r2SCAN+rVV10 run on CaPtGe2 (space group Cmcm) finished: ρ = 8.12 g/cc, ΔE vs. competing phases = -26 meV atom⁻¹, cohesive energy = 4.91 eV/atom, electronic DOS g(E_F) = 0.29 per eV per atom
rev-vdW-DF2 run on RbI₃ (rubidium triiodide) (space group Cmcm) finished: ρ = 4.18 g/cc
r2SCAN+rVV10 run on GeI2 (space group P63mc) finished: ρ = 5.08 g/cc, ΔE vs. competing phases = -42 meV atom⁻¹, cohesive energy = 2.63 eV/atom [lab value: GeI2 (P-3m1): cohesive energy 2.31 eV per atom (heats of formation)]
r2SCAN run on AcThPTe (space group R3m) finished: ρ = 8.22 g/cc, ΔE vs. competing phases = 73 meV atom⁻¹, cohesive energy = 5.46 eV/atom, electronic DOS g(E_F) = 0.30 per eV per atom